1. ScCu2InO4 (No. 10), -1% isotropic strain within the (001) plane: mBJ computed minimum direct band gap 1.540 eV
2. ordered Ge0.25Si0.75O2 (No. 81), +1.6% isotropic strain within the (001) plane: HSE06@PBE computed minimum direct band gap 7.056 eV
3. InAl2GaS6 (R3), +2.4% biaxial strain in the (11-20) plane: HSE06@PBE computed minimum direct band gap 2.570 eV
4. CaMgF4 (No. 123), -2% isotropic strain within the (100) plane: PBE0@PBE computed minimum direct band gap 9.213 eV
5. Rb5Sr2Bi3 (I4/mmm): r2SCAN computed minimum direct band gap 0.237 eV
6. ordered WSe1.25Te0.75 (No. 156): LDA computed minimum direct band gap 0.971 eV
7. La4Y2O9 (No. 146), +1% isotropic strain within the (0001) plane: B3LYP+D3(BJ)-ATM computed minimum direct band gap 5.933 eV
8. PbO, two-dimensional crystal, uniaxial strain εyy = -2.4%, y in-plane and ⊥ shortest lattice vector: r2SCAN computed minimum direct band gap 3.348 eV
9. KAuBrI (No. 160), external pressure of 1.5 GPa: HSE06 computed minimum direct band gap 0.759 eV
10. ordered InSe0.5S0.5 (No. 187): PBE+D3(BJ) computed minimum direct band gap 0.527 eV
11. SnGeSiN4 (No. 6), +3% isotropic strain within the (100) plane: PBE computed minimum direct band gap 1.323 eV
12. HfZr3O8 (P-4m2): HSE06 computed minimum direct band gap 5.819 eV